formula; symmetry; case; method; remark; substitutional energy [eV]
ordered Hg₀.₂Zn₀.₈Se₀.₂Te₀.₈; R3m, rhombohedral; Al dopant on a Hg site (Al_Hg), 1 out of 4; DFT-HSE06; -; 0.21
ordered AgGaS₀.₅Te₁.₅; C2, monoclinic; As dopant on a Te site (As_Te) (site 1 of 2), 1 out of 12; DFT-PBEsol; -; 0.91
B2 InPd; -; Si dopant on a Pd site (Si_Pd), 1 out of 16; DFT (LDA); doubtful: it includes the strain energy of another functional's geometry; 2.43
SrPSe₃; P2₁/c, monoclinic; Te dopant on a Se site (Te_Se) (site 2 of 3), 1 out of 24; DFT-HSE06; -; 0.61
SrRh4P3; P4/mmm; S substituting for P (4-fold site), 1 in 12; DFT-r2SCAN; -; 0.36
Cu₃Sr; R3̄m, rhombohedral; Ag dopant on a Cu site (Ag_Cu) (site 1 of 2), 1 out of 24; BEEF-vdW; -; 0.08
Ga3Al4As7; I-4m2; Hg substituting for Ga (site 1 of 2), 1 in 6; DFT (LDA); doubtful: it includes the strain energy of another functional's geometry; 1.48
FeNaK₂O₃; Cmme, orthorhombic; S dopant on an O site (S_O) (next to 1 Fe), 1 out of 12; optB88-vdW; doubtful: it includes the strain energy of another functional's geometry; 1.44